First-principles data

Task: estimate the HSE06 result for a near-interface V_Si at SiO2/4H-SiC(11-20) (0.7 Å into 4H-SiC from interface 2, site bonded to 3 C + 1 O) (remark: one site in one model; the defect moves or rebonds away from this site; includes a wider rearrangement of the stack; its rebonding leaves an atom further out short of a bond; a broken-symmetry spin state; this method missed its lab check).
Answer: Hubbard U of the defect level, U_eff, with q = 0 as the middle charge state -1.26 eV and Hubbard U of the defect level, U_eff, with q = -1 as the middle charge state 0.98 eV

Q: What does rev-vdW-DF2//r²SCAN+rVV10 give for the etch reaction SnF4(s) + 3 HI(g) → SnFI3(g) + 3 HF(g) of SnF4(s) (space group I4/mmm) (remark: only r2SCAN+rVV10 has a lab check's verdict)?
A: The ΔE_overall per atom removed is -0.52 eV.

Q: What does harmonic transition-state theory on r²SCAN+rVV10//rev-vdW-DF2 give for the reaction Al(CH3)2Cl* → Al(CH3)Cl* + CH3* on Al-terminated γ-TiAl(110) precovered with 3.7 CH3CH(CH3)O per nm² (1.37 nm² cell) (remark: the same calculation in rev-vdW-DF2 missed its lab check on clean surfaces' barriers; an adsorbed state may be short-lived; the layer rearranges into a higher form than its reference, and a lower one may exist; the search may have missed a lower arrangement of the layer; no saddle, as the path falls straight to the products; the slab's lower magnetic state isn't used; may be too fast, as any rise to the separated fragments isn't counted)?
A: The log10(k1/s⁻¹), forward step, T = 200 °C is 9.3, the log10(k1/s⁻¹), forward step, T = 300 °C is 9.4 and the log10(k1/s⁻¹), forward step, T = 400 °C is 9.4.

Task: estimate the transition-state theory with Eckart tunneling on PW6B95-D3(BJ)//ωB97X-D3(BJ) result for the gas-phase reaction MoOCl4 + SiCl(OSiH3)3 → Mo(OSi(OSiH3)3)Cl5 (second reactant: a molecular model of a chloride; surface modeled: silica) (remark: not checked against measurements).
Answer: log₁₀ of the second-order rate constant (cm³ molecule⁻¹ s⁻¹) in the infinite-pressure limit at 100 °C -31.1, log₁₀ of the second-order rate constant (cm³ molecule⁻¹ s⁻¹) in the infinite-pressure limit at 200 °C -28.0, log₁₀ of the second-order rate constant (cm³ molecule⁻¹ s⁻¹) in the infinite-pressure limit at 300 °C -26.0 and log₁₀ of the second-order rate constant (cm³ molecule⁻¹ s⁻¹) in the infinite-pressure limit at 400 °C -24.6

Q: What does LAK on r²SCAN geometries give for a Zn atom (bonded to 3 O and 1 H; to 4 O without the defect; 1.74 Å from the defect) at an O vacancy holding two H (charge 0; as two H on metals; the missing O was bonded to 4 Zn; nearest metals Zn at 1.8 Å, Zn at 2.1 Å, Zn at 2.4 Å, Zn at 2.8 Å and Ga at 3.4 Å) in amorphous In-Ga-Zn oxide (In:Ga:Zn = 1:3:6) (remark: such values missed their lab check; a learned potential made the glass)?
A: The ⁶⁷Zn NQCC (C_Q) is 25.1 MHz.

Task: estimate the r²SCAN+rVV10 result for the band of the rock of CH3 bonded to N (mixed with the antisymmetric N-C stretch of CH3 bonded to N; the 2nd highest in wavenumber of 3 such; 8 modes per cell) at the reacting site after the step Zn-O-H* + Hf(NMe2)4 → Zn-O-Hf(NMe2)3* + HNMe2 (earlier: ZnMe2 binds at O-H and loses Me as CH4, then H2O replaces the grafted group's Me with OH, releasing CH4) on α-cristobalite SiO2(101) with 4.9 single silanols per nm² (1.6 nm² cell) (remark: such values missed their lab check in r2SCAN+rVV10; the product may have lower forms).
Answer: ω_harm (lowest mode of the band) 1079 cm^-1, highest harmonic frequency in the band 1169 cm^-1, band position in the harmonic approximation with the electric vector perpendicular to the surface 1086 cm^-1 and band position (harmonic, electric vector parallel to the surface) 1138 cm^-1

Q: What does r2SCAN give for the point defect Y_{Zr} in ordered Hf0.5Zr0.5O2 (space group Pc) (overall spin moment 2 μB when the defect charge is +1, 1 μB when it is 0) (remark: the same atoms are lower as another defect; one charge would lose its carrier to a band; from an extrapolated curve; such values missed their lab check)?
A: The relaxation energy in charge state +1, from the equilibrium geometry of charge state 0 is 0.59 eV and the SHR in charge state +1, from the geometry of charge state 0 is 17.

Task: estimate the PBEsol on r²SCAN geometries result for the recoil ejection of S from the surface of reconstructed m-HfO2(001) (initially bare) with 0.9 O→S substitutions per nm² (S recoil perpendicular to and away from the surface, outermost site, 3 S–Hf surface bonds, cell area 1.06 nm², 0 K) (remark: not checked against measurements).
Answer: ΔE for removal of neutral S to infinity (all atoms frozen) 7.88 eV